Cs₂SrCaI₆ (Fm3̄m, No. 225) by BEEF-vdW => energy of formation -1.9 eV/atom
Cd₂WMoN₄ (P6̄m2, No. 187) by MACE-MPA-0 (machine-learned potential) => energy of formation 0.0 eV/atom
CsKMgSe2 (I-4m2) by optB88-vdW => energy of formation -1.1 eV/atom
TiPdNiSn (F-43m) by OFR2 => energy of formation -0.5 eV/atom
Ru₂GeSb (Pmc2₁, No. 26) by vdW-DF-cx (remark: doubtful: it includes the strain energy of another functional's geometry) => energy of formation 0.0 eV/atom
Cu2GaAlTe4 (I-42m) by DFT-PBEsol => energy of formation -0.3 eV/atom
SrZnSeO₅ (C2/c, No. 15) by r2SCAN+D3(BJ)-ATM => energy of formation -1.6 eV/atom
Ta₃ZrW₂C₃ (P3m1, No. 156) by DFT-r2SCAN => energy of formation -0.5 eV/atom